First-principles data

Within r2SCAN, delta-WN in P-6m2 is found to have a theoretical energy band gap of 0.00 eV.

Within r2SCAN+rVV10, a RbF(100)/ZnIn2Se4(100) junction is found to have a work of interfacial separation of 0.146 J/m2, a closest atomic contact across the interface of 3.41 Å and an interfacial dipole of -0.278 eV.